Simulation summary

1. O-vacancy defect near the interface between Al₂O₃ and Al₀.₂₅Ga₀.₇₅N(0001), 4.8 Å from the Ga-face Al₀.₂₅Ga₀.₇₅N (0001) interface (interface 1) into the amorphous Al₂O₃, bonded to 3 Al: r²SCAN (remark: one site in one model; shallow levels aren't counted; a nearby site is lower; a lower state of another sort isn't counted; a lower structure may be missing) stable charge with the Fermi level at the VBM of Al0.25Ga0.75N 2 e, stable charge with the Fermi level at the CBM of Al0.25Ga0.75N 0.00 e
2. N3≡Si• dangling bond near the Si₃N₄/Al₀.₂₅Ga₀.₇₅N polar-face interfaces, depth 1.0 Å in a-Si₃N₄ from interface 2 with the N face (0001̄) of Al₀.₂₅Ga₀.₇₅N: r²SCAN (remark: one site in one model; shallow levels aren't counted) stable charge with the Fermi level at the VBM of Al0.25Ga0.75N 1 e, stable charge with the Fermi level at the CBM of Al0.25Ga0.75N 0.00 e
3. 2Ga+1Al-backed N dangling-bond trap near SiO₂ on polar-face Al₀.₂₅Ga₀.₇₅N, 1.1 Å inside Al₀.₂₅Ga₀.₇₅N from interface 2, SiO₂/Al₀.₂₅Ga₀.₇₅N on the (0001̄) N face: HSE06 (remark: one site in one model; shallow levels aren't counted) stable charge with the Fermi level at the VBM of Al0.25Ga0.75N 0.00 e, stable charge with the Fermi level at the CBM of Al0.25Ga0.75N -1 e